| Compound | Symmetry | Case | Theory | Remark | Result |
|---|---|---|---|---|---|
| tetragonal AuCuSn | #139 | under uniaxial strain of +2.4% in the [100] direction | HSE06 | - | V/N 18.4 Å3/atom |
| cubic AuPt$_2$ | #227 | - | PET-OMAD-S (machine-learned potential) | - | E$_f$ 0.25 eV/atom |
| tetragonal Co$_4$Ga$_2$MgW | #123 | - | AM05 | - | magnetic moment 0.27 μB/atom |
| tetragonal Ba$_3$LaZn$_4$ | #123 | - | HSE06 | - | calculated band gap E$_g$ 0.00 eV |
| triclinic Al$_3$AsSe$_4$Zn | #1 | - | PBE0 | - | calculated E$_g$ (direct) 3.977 eV |
| Ta5Os | P4/mmm | - | r2SCAN | - | K$_0$ 234 GPa |
| CrCo3 | I4/mmm | -1% biaxial strain in the (001) plane | PBEsol | doubtful | ε$_{zz}$ (z normal to the (001) plane) 1.025 % |
| ThSi2-type Si$_2$Y | - | (001) biaxial strain, ε = +3.6% | r2SCAN | - | ε$_{zz}$ (z normal to the (001) plane) -6.124 % |